First-principles data

Within r²SCAN+rVV10//rev-vdW-DF2, OOH adsorbed on Ru(0001) already carrying 5.9 Cl adatoms per square nanometre (lateral cell area: 1.02 nm²) (remark: the same calculation in rev-vdW-DF2 missed its lab check on clean surfaces; an adsorbed state may be short-lived; a bond is so stretched that an adsorbate may be little more than its pieces; includes a transfer of charge that depends on the cell, and is probably overstated) is found to have a ΔE_ads relative to the clean surface (positive = weaker adsorption) of 0.50 eV.

Within ωB97X-D3(BJ), the transition state of the gas-phase protolysis Ru(CH3)Cp(CO)2 + HBr → RuCpBr(CO)2 + CH4 (singlet path, step 2 of 2) is found to have a length of the Ru–C bond that is cleaved in the reaction of 2.73 angstrom, a Ru-C Mayer bond order (bond broken by the reaction) of 0.23, a length of the H–Br bond that is cleaved in the reaction of 2.61 angstrom, a H-Br Mayer bond order (bond broken by the reaction) of 0.05, a distance between the Ru and Br atoms that become bonded in the reaction of 3.31 angstrom and a Mayer bond order of the Ru–Br bond formed in the reaction of 0.21.

Migration of the S interstitial in orthorhombic MoN [Pnma] (parallel to [010], the direction of highest diffusivity, in 1 bar H2S + 1 bar H2, treated as a dilute solid solution with no compound phases, at equilibrium S replaces one N and pushes it off its site) was studied in r²SCAN+rVV10 + harmonic transition-state theory on rescaled r²SCAN geometries and vibrations (remark: not checked against measurements; the defect's cell may have distorted, which slightly raises its energy; the small cell strains the interstitial, raising its energy; the barrier along one axis is at rougher settings; a lower path may have been missed), where its log10 permeability in atoms/(m·s) at 100 °C equals -98.2, its log10 permeability in atoms/(m·s) at 400 °C equals -45.9 and its log10 permeability in atoms/(m·s) at 800 °C equals -21.5.

Al(CH3)3* → Al(CH3)2* + CH3* on Al/Al3Ta(110) (Al-terminated substrate, 17.2 added Al/nm²) (lateral cell area: 1.4 nm²) was studied in r²SCAN+rVV10//rev-vdW-DF2 (remark: the same calculation in rev-vdW-DF2 missed its lab check on clean surfaces' barriers; the surface itself rearranges), where its reaction barrier measured from the adsorbed reactant equals 0.31 eV, its reverse barrier referenced to the products adsorbed separately equals 0.31 eV and its transition-state energy relative to the gas-phase reactant equals -0.41 eV.

Sr on Ga's site in beta-Ga2O3 [C2/m] (on the 4i site with 6 O neighbours at a mean 2.00 Å) was studied in DFT-HSE06 (remark: a charge may not be stable; the carriers may be the host's own; the host's gap may be too narrow; not checked against measurements), where its (+1/0) donor level above the valence band equals 0.66 eV and its (+1/0) donor level below the conduction band equals 3.54 eV.

PtSSe/SnS2 heterobilayer (top/bottom) in AbC/CaB stacking, upper layer Se-Pt-S bottom to top (site order bottom to top, uppercase = anion, coherently strained layers) was studied in rev-vdW-DF2 (remark: not checked against measurements), where its potential step (top vacuum minus bottom vacuum) equals -762.8 mV.

Within RPBE on rescaled PBEsol geometries, the step running along the [-12-10] direction on the (10-10) facet of hexagonal Co [P63/mmc] (one-layer step derived from non-reconstructed vicinal (30-31), 11.9 Å terraces capped by a narrowly spaced plane pair, second most energetically favorable edge termination at the PBEsol level, its lowest-coordination site being Co with 6 nearest neighbors) (remark: such dipoles came out smaller than the few measured ones) is found to have a dipole moment per step-edge period μ_step (positive for a work function decrease) of 0.279 D.

Migration of the Rh interstitial in orthorhombic Ni2Si [Pnma] (lattice parameters b < a < c) was studied in optB86b-vdW on r²SCAN geometries (remark: not checked against measurements), where its energy barrier for migration parallel to [010] equals 1.56 eV, its migration barrier in all three dimensions equals 1.63 eV and its formation energy of the highest transition state for Rh migration, referenced to bulk Rh equals 4.07 eV.

An H atom (neighbours In at 1.90 Å (which has 5 O), In at 2.06 Å (5 O); nearest O at 2.60 and 2.72 Å) at an O vacancy holding one H (charge 0; as H on metal; the missing O was bonded to 1 In and 2 Zn; nearest metals Zn at 1.9 Å, In at 2.2 Å, Zn at 2.2 Å, In at 2.8 Å and Zn at 3.1 Å) in amorphous In-Ga-Zn oxide (In:Ga:Zn = 2:1:3) was studied in HSE06 on r²SCAN geometries (remark: not checked against measurements; a learned potential made the glass; it may ionize in a larger cell; this form is never the stable one in HSE06), where its isotropic ¹H HFCC equals 76.1 MHz, its ¹H hyperfine coupling tensor principal component (smallest in magnitude) equals 72.0 MHz, its second-strongest principal hyperfine coupling to the hydrogen-1 nucleus equals 72.4 MHz and its largest-magnitude eigenvalue of the ¹H hyperfine matrix equals 84.0 MHz.

the aqueous cleavage of the Si-N bond of Si(OPO(OH)2)(OH)2-NHSiH3 (a cluster model of nitride in phosphoric acid) by H2PO4⁻ (plus 3 explicit H2O, etchant conc. 1 M, proceeding associatively) was studied in r²SCAN-D4/SMD//B3LYP-D4 (remark: this method missed its lab check), where its Gibbs free energy of the reactant complex relative to the separated reactants at 25 °C equals -47.6 kJ mol⁻¹, its G(TS1) − G(separated reactants) for Si–O formation at 25 °C equals -11.1 kJ mol⁻¹, its ΔG of the adduct intermediate with respect to the separate reactants at 25 °C equals -47.3 kJ mol⁻¹, its Gibbs free energy of TS2 (Si–N bond cleavage) relative to the separated reactants at 25 °C equals -38.6 kJ mol⁻¹ and its ΔG of the product complex vs. separated reactants (25 °C) equals -81.8 kJ mol⁻¹.

Within RPBE//rev-vdW-DF2, Ta(CH3)3Cl2* → Ta(CH3)3Cl* + Cl* on Si-terminated TaSi2(10-12) with 7.9 Cl nm⁻² preadsorbed (lateral cell area: 1.53 nm²) (remark: the layer has a lower arrangement that the search missed; the surface itself rearranges; counts from the reactant's rearranged layer; the top may be too high, as its layer is in a higher form than the reactant's; may include a further rebuilding of the surface; no saddle was found on the path; it binds differently on the clean surface) is found to have an E_max(covered) − E_max(clean) along the proposed path, each referenced to the gas of 1.03 eV.

Off-center F on Si's site in ZrSi2 [Cmcm] (the 4c Si site whose nearest neighbor is Si at 2.60 Å) was studied in RPBE (remark: not checked against measurements), where its E_f − E_f,min for F sites, Zr-rich limit bounded by zero native defect formation energy equals 0.02 eV and its ΔEf relative to the most stable F site (midpoint chemical potentials) equals 0.02 eV.

Within DFT-PBEsol, adsorbed atomic N on the (111) surface of Rh [Fm-3m] (unreconstructed, with the B step (close-packed, with a triangular microfacet), on the vicinal (332) surface with terraces 12.3 Å wide, one N per 8.0 Å of step, with N at the step, bonded to 1 Rh of the step's edge, 1 Rh of the terrace and 2 Rh of the step's foot) (remark: converged only to about 0.04 eV) is found to have a work-function shift Δφ with respect to the clean surface of 0.10 eV.

Within r²SCAN+rVV10, the reaction O-SiHMe(OEt)* + O3 → O-SiH(OEt)(OOOMe)* (oxidant's insertion; following O-H* + SiHMe(OEt)2 → O-SiHMe(OEt)* + EtOH; the grafted Si is bonded to one O of the surface) on alpha-cristobalite SiO2 (101) surface, single silanol coverage 4.9 /nm² (lateral cell area of 1.63 nm²) is found to have a transition-state interatomic distance of the Si–O bond made in the reaction of 1.81 angstrom, a transition-state interatomic distance of the C–O bond made in the reaction of 2.92 angstrom, a transition-state interatomic distance of the Si–C bond broken in the reaction of 2.15 angstrom and a lower-bound estimate of the transition structure's imaginary frequency of 206 cm-1.

Within transition-state theory with Eckart tunneling on r²SCAN-D4//ωB97X-D3(BJ), the gas-phase abstraction Pt(MeCp)(CH3)3 + O → Pt(cyclo[C(CH2)CHCHCHCH])(CH3)3 + OH (remark: not checked against measurements) is found to have a log10 of the high-pressure-limit rate constant (cm³ molecule⁻¹ s⁻¹) at 100 °C of -9.3, a log10 of the high-pressure-limit rate constant (cm³ molecule⁻¹ s⁻¹) at 200 °C of -9.3, a log10 of the high-pressure-limit rate constant (cm³ molecule⁻¹ s⁻¹) at 300 °C of -9.4 and a log10 of the high-pressure-limit rate constant (cm³ molecule⁻¹ s⁻¹) at 400 °C of -9.6.

the trigonal Al3Pd2(10-10) surface [P-3m1] (D5₁₃, relaxed 1×1 cell, 18.2 Å non-symmetric slab, cut between layers 1.22 Å apart, Al-terminated bottom and Pd/Al-terminated top, top (Pd/Al) surface, Al located 2.30 Å under the topmost atom) was studied in DFT-r2SCAN, where its outward displacement from the ideal bulk position equals -0.04 angstrom, its in-plane shift Δr∥ from the bulk lattice site equals 0.04 angstrom, its QTAIM atomic charge equals 1.85 e and its closest Al-Pd contact equals 2.43 angstrom.

The recoil ejection of Ir from the surface of clean (111) surface of iridium (recoil direction 25° off the outward surface normal, random unblocked azimuth, given to an outermost Ir atom with 9 Ir-Ir bonds to the surface, 0.76 nm² supercell, 0 K) was studied in DFT-r2SCAN (remark: this method missed its lab check on differences between elements' cohesive energies), where its single-point removal energy of neutral Ir with no geometry optimization equals 8.94 eV.

Within r²SCAN on HSE06 geometries, the point defect Bi_Hf in zircon-type HfO4Si (charge 0, spin 1/2, about D2d symmetry, nucleus: Si with 4 O at 1.62 to 1.63 Å, 3.03 Å from the atom with the most spin, mean of 2 alike) is found to have a Voronoi spin population of the atom of 0.004 electrons.

Within LAK on r²SCAN geometries, an O atom (bonded to 3 In and 1 Zn at 1.98 to 2.35 Å) in amorphous In-Zn mixed oxide with a molar In-to-Zn ratio of 5:1 (melt-quench model no. 5, without defects) (remark: such values missed their lab check; a learned potential made the glass) is found to have a ¹⁷O quadrupolar coupling constant C_Q of -2.66 MHz.

Within r²SCAN+rVV10 on rev-vdW-DF2 geometries, an ordered monolayer of the carboxylic acid C13H26O2 (R-COOH → RCOO* + ½ H2, R = dodecyl) on bare WC(0001), ending in W (4.55 molecules per nm², 1 per cell) (remark: not checked against measurements; a carboxylate has bent over, and binds through its carbon too) is found to have a SAM formation energy per molecule vs the unfunctionalized surface and gas-phase precursor (negative if exothermic) of -3.01 eV.

Within LAK ΔSCF on r²SCAN geometries, an O atom (neighbours Ga at 1.83 Å (which has 4 O), Ga at 1.84 Å (4 O), In at 2.18 Å (2 O); 3.45 Å from the defect) at an O vacancy holding one H (charge -1; as H on metal; the missing O was bonded to 2 In and 1 Ga; nearest metals Ga at 1.6 Å, In at 2.4 Å, In at 2.5 Å, Ga at 3.2 Å and Ga at 3.4 Å) in amorphous In-Ga mixed oxide with a molar In-to-Ga ratio of 1:2 (remark: not checked against measurements; a learned potential made the glass; metals trap two of the electrons, and in HSE06 such forms are almost never as stable as charge +1; includes a lasting rearrangement of the glass; without the cell's charged background, about 0.2 eV higher per unit of positive charge) is found to have a ΔBE(O 1s) relative to the O mean in the defect-free film of 0.27 eV.

The point defect Ti_Al in wurtzite AlN (net charge: -1, number of unpaired electrons: 2) was studied in PBEsol (partly with r²SCAN force constants) + T-matrix (remark: not checked against measurements; the defect's scattering is probably a little low; a charged defect's resonance can depend on the cell's size; leaves out scattering by the defect's spin or reorientation), where its first (lowest) phonon-scattering resonance frequency, from phase shifts, whether sharp or broad equals 4.2 THz.

a free-standing (001) film of 6 cation layers cut from polar orthorhombic (Pca21) ZrO2 (polar axis c, 1×2 cell, with 2 × (OH⁻ added on the positive face and H⁺ added on the negative face), doped with 1 Mg for Zr and 1 O vacancy per 53 Å² cell, dopants in the outermost cation layer at the polarization's negative face) was studied in r²SCAN on r²SCAN+rVV10 geometries (remark: not checked against measurements; sensitive to the arrangement of H), where its Δ[E_vac(+P face) − E_vac(−P face)] on doping equals -1.04 eV.

a single Ca adatom on suspended graphene containing a divacancy with its 4 edge atoms alternately replaced by N and O (TS for passing through the sheet) was studied in r²SCAN+rVV10 (remark: the spin state depends on the k-mesh), where its local magnetic moment on the Ca atom from Hirshfeld partitioning equals 0.02 μB and its N↑ − N↓ equals 0.86 μB.

The Mg_Si-Si_N associate in β-N4Si3 (at the N site with 3 Si neighbors (average distance 1.74 Å), spin moment 1 μB in the -2 charge state and 0 μB in the -3 charge state) was studied in HISS (remark: the pair isn't bound at some charges; such barriers missed their lab check, and real ones can be far lower), where its Eb,n (classical, CC diagram, q = -2 before capture) equals 0.12 eV and its Marcus barrier height for electron trapping at the defect with charge -2 equals 0.05 eV.

Within HSE06 on r²SCAN geometries, a Zn atom (bonded to 3 O; to 4 O without the defect; 3.37 Å from the defect) at an O vacancy holding one H (charge -1; as H on metal; the missing O was bonded to 1 In, 1 Ga and 1 Zn; nearest metals Ga at 1.7 Å, In at 2.2 Å, Zn at 2.4 Å, Zn at 3.1 Å and Zn at 3.2 Å) in a-InGaZnO (In:Ga:Zn = 1:1:2) (remark: such values missed their lab check; a learned potential made the glass; it may ionize in a larger cell; metals trap two of the electrons, and in HSE06 such forms are almost never as stable as charge +1) is found to have a C_Q (e²qQ/h) of ⁶⁷Zn of -11.7 MHz.

Within ωB97M-V//r²SCAN+rVV10, the reaction Mn(CH3COO)* + Cl* + CH3COOH(g) → Mn(CH3COO)2* + HCl(g) at a top Mn atom (originally bonded to 5 Cl) on MnCl2(10-14) surface (A = 1.58 nm² per surface cell) (remark: not checked against measurements) is found to have a reaction energy of the ligand's uptake of 0.13 eV.

cubic NiSi2 [Fm-3m] (cubic fluorite, shear plane (001), shear direction [110], all other σij = 0) was studied in DFT-r2SCAN, where its deformation energy (1.4% strain in shear) equals 0.8 meV atom⁻¹, its deformation energy (3.5% strain in shear) equals 4.9 meV atom⁻¹, its deformation energy (7% strain in shear) equals 18.0 meV atom⁻¹, its deformation energy (10.5% strain in shear) equals 38.0 meV atom⁻¹, its deformation energy (14% strain in shear) equals 63.6 meV atom⁻¹ and its deformation energy (17.5% strain in shear) equals 95.0 meV atom⁻¹.

Within rev-vdW-DF2, solid Ir(cod)(C5H5) (P21/c molecular solid, 4 f.u. in each primitive cell, hypothetical packing borrowed from the analogous cobalt compound) (remark: this method missed its lab check on differences between like compounds; this functional's sublimation energies depend on the pseudopotentials) is found to have a subl. enthalpy (298 K) of 100.2 kJ mol⁻¹.

Within DFT-HSE06, the N_O-W_In associate in monoclinic GaInO4Zn [P2/m] (Ga and Zn ordered in rows, charge +1, spin 1/2, on the In site with 6 O at a mean 2.19 Å and the O site with 1 Ga and 3 In at a mean 2.15 Å, about Cs symmetry, nucleus: N with 1 W at 1.80 Å, 1 Ga at 2.04 Å and 2 In at 2.37 Å, part of the defect, 1.8 Å from the atom with the most spin) (remark: sensitive to the k-mesh) is found to have a smallest-magnitude principal value of the ¹⁴N hyperfine tensor of -0.57 MHz, an intermediate-magnitude principal value of the ¹⁴N hyperfine tensor of -4.73 MHz, a largest-magnitude principal component of the nitrogen-14 hyperfine interaction of -5.00 MHz and a core contribution to A_iso(¹⁴N) of 3.00 MHz.

A Zn atom (bonded to 4 O; 3.66 Å from the defect) at an O vacancy with one H 2.8 Å away (charge -1; as H on metal; the missing O was bonded to 3 Ga; the metals nearest to the vacant site are Ga at 1.5 Å, Ga at 1.6 Å, Ga at 2.5 Å, Zn at 3.3 Å and Zn at 3.7 Å) in amorphous Ga-Zn mixed oxide with a molar Ga-to-Zn ratio of 1:2 was studied in HSE06 on r²SCAN geometries (remark: such values missed their lab check; a learned potential made the glass; metals trap two of the electrons, and in HSE06 such forms are almost never as stable as charge +1), where its C_Q (e²qQ/h) of ⁶⁷Zn equals 26.7 MHz.

Within DD-PBE0 on HSE06 geometries, the N_O-N_O associate in theta-Al2O3 [C2/m] (charge -1, spin 1/2, on the O site with 3 Al at a mean 1.79 Å and the O site with 3 Al at a mean 1.79 Å, about C2h symmetry, nucleus: Al with 3 O at 1.77 to 1.80 Å and 1 N at 1.78 Å, 1.78 Å from the atom with the most spin, mean of 4 alike) (remark: this charge is never the stable one; the isotropic part lacks core polarization) is found to have an isotropic hyperfine parameter a for ²⁷Al of -23.3 MHz and a b(²⁷Al) = (A∥ − A_iso)/2 of -0.88 MHz.